Calculated properties

1. Ti3Pt2NiSi3 [Imm2]: DFT (LDA) (remark: doubtful: it includes the strain energy of another functional's geometry) ΔH_f -0.91 eV atom⁻¹
2. Sr2Cr3As2O2 [I4/mmm], ferromagnetic order: vdW-DF-cx net magnetization 0.78 μB/atom
3. NaBaAgGeS4 [I-4]: hybrid DFT (HSE06) calculated minimum direct band gap 2.784 eV, harmonic mean of the directional hole effective masses 1.028 m_e
4. C6H10Cl4N4Pd [P-1], at 1.5 GPa: r2SCAN+D3(BJ) calculated minimum direct band gap 2.181 eV
5. Fe6CoPt2Ni [P4mm]: MGGAC calculated bandgap 0.00 eV
6. InMn2Rh3 [P4/mmm], -0.8% uniaxial strain along [001]: LAK volume 15.7 A^3/atom
7. Mg7Se5Te2 [R3m], +2% uniaxial strain along [11-20]: DFT (r2SCAN) average transverse strain -0.672 %
8. cubic TiC, uniaxial strain ε = -0.5% along [110]: DFT (r2SCAN) calculated bandgap 0.00 eV
9. Ag2HgSiS2Se2 [Fmm2]: DFT (LDA) (remark: without LO-TO splitting) maximum zone-center phonon frequency (no LO-TO splitting) 469 cm⁻¹
10. MgHg2Be2Te5 [R3m], at 3 GPa: r2SCAN-L calculated minimum direct band gap 0.984 eV
11. Sc4PSe3 [I4/mmm]: SevenNet-0 (machine-learned potential) bulk modulus 80 GPa
12. YAlO2S [P4mm]: hybrid DFT (HSE06) calculated bandgap 4.68 eV
13. Ge4SiC [P3m1], -1% biaxial strain in the (0001) plane: DFT (r2SCAN) DOS within ~0.2 eV of E_F 0.113 states/eV per atom, strain-induced change in total energy 2.556 meV/atom, mean in-plane stress σ_∥ (positive = tensile) -2.056 GPa
14. V2Pt3 [Immm]: DFT (LDA) DOS within ~0.2 eV of E_F 0.841 states/eV per atom
15. C14H18Ag2Cl4N2 [C2/m], (001) in-plane biaxial strain of +3%, no out-of-plane cell relaxation: rVV10 (remark: doubtful) CBM effective mass 1.14 m_e
16. BaLaMn2S5 [P4/mmm], (001) in-plane biaxial strain of +1.5%, no out-of-plane cell relaxation: DFT (r2SCAN) net magnetization 1.00 μB/atom
17. BaSrCd4O6 [C2/m]: PET-OMat-S (machine-learned potential) (remark: without LO-TO splitting) maximum zone-center phonon frequency (no LO-TO splitting) 436 cm⁻¹
18. C12H6N2O2S2 [P21/c], at 4 GPa: DFT (LDA) calculated bandgap 0.83 eV
19. CN [F-43m]: DFT (LDA) DOS within ~0.2 eV of E_F 0.585 states/eV per atom, ⟨v_F⟩ 6.075 10⁵ m/s
20. SbS2 [C2/m]: HSE06+D3 calculated minimum direct band gap 1.487 eV
21. A15 Nb3Au: BEEF-vdW DOS within ~0.2 eV of E_F 1.515 states/eV per atom
22. ordered Al0.8Ga0.2As [I-4]: PET-MAD-S 1.6 (machine-learned potential) polycrystalline shear modulus in the Voigt-Reuss-Hill approximation 39.85 GPa, aggregate Young's modulus Y (VRH) 99.81 GPa, Poisson's ratio (Hill) 0.252, theoretical Vickers hardness (H_v, empirical model) 6.018 GPa, aggregate compressional wave velocity V_P 5.481 km s⁻¹, transverse sound velocity v_t of the polycrystalline aggregate 3.155 km s⁻¹
23. PtNb2S6 [C2/m], +1.2% (001) biaxial strain: r2SCAN+D3(BJ) DOS within ~0.2 eV of E_F 0.129 states/eV per atom, strain-induced change in total energy 1.907 meV/atom, mean in-plane stress σ_∥ (positive = tensile) 1.454 GPa
24. MgMnCoPt [F-43m]: DFT-PBEsol DOS within ~0.2 eV of E_F 0.530 states/eV per atom, ⟨v_F⟩ 2.135 10⁵ m/s, electron spin polarization in an energy window around E_F 32.24 %, polycrystalline shear modulus in the Voigt-Reuss-Hill approximation 69.65 GPa, aggregate Young's modulus Y (VRH) 182.3 GPa, elastic modulus C11 207.2 GPa